orthorhombic Nb6WFe [Amm2, #38], constrained to the V6WFe lattice by HSE06 → density of states within about 0.2 eV of the Fermi energy 0.464 states/eV per atom